Calculated properties

a Si dangling bond (backed by three Si) with B in place of the Si near the interface of SiO2 on Si0.75Ge0.25(001) strained to Si, 0.8 Å into the Si0.75Ge0.25 from interface 2 by TASK (remark: one site in one model; the same calculation in HSE06 missed its lab check) => 0/-1 trap level above the Si0.75Ge0.25 valence band edge 0.45 eV
interstitial germanium near the interface of a HfO2/SiO2 stack on Si0.75Ge0.25(001) strained to the Si lattice, 0.3 Å into the Si0.75Ge0.25 from interface 4, the lower (001) face of Si0.75Ge0.25 against SiO2, bonded to 3 Ge + 2 Si at charge +2, bonded to 1 Ge + 1 H + 1 Si at charge -1 by HISS (remark: one site in one model; one charge is only metastable; the defect moves or rebonds away from this site; the same calculation in HSE06 missed its lab check) => +2/0 trap level above the Si0.75Ge0.25 valence band edge -0.21 eV, +1/0 trap level above the Si0.75Ge0.25 valence band edge -0.42 eV, 0/-1 trap level above the Si0.75Ge0.25 valence band edge 1.83 eV